DFT results

Within HISS, a Ga vacancy near the interface of SiO2 on the polar faces of Al0.25Ga0.75N (1.2 Å into the Al0.25Ga0.75N from interface 2, the N face, (000-1), of Al0.25Ga0.75N against SiO2, at a site bonded to 4 N) (remark: one site in one model; a metastable level in HSE06; includes a wider rearrangement of the stack; not converged with the cell's size; the same calculation in HSE06 missed its lab check) is found to have an Et − Ev (+1/0), Al0.25Ga0.75N of 2.50 eV.

Within TASK, the O-for-N substitution at a threefold N bonded to two Si and one Ga, close to the interface between Si3N4 and the polar faces of Al0.25Ga0.75N (interface 1, a-Si3N4 on the metal face of Al0.25Ga0.75N(0001), 1.4 Å into the Si3N4) (remark: one site in one model; one charge is only metastable; the glass itself may hold the carrier; the defect moves or rebonds away from this site; the carrier is trapped on other atoms nearby; the same calculation in HSE06 missed its lab check) is found to have an Et − Ev (+1/0), Al0.25Ga0.75N of 0.55 eV.